[vdW-DF2] CuGeAsSe(11-20) (R3m, rhombohedral), 7.9 Å thick film: ionization potential = 5.12 eV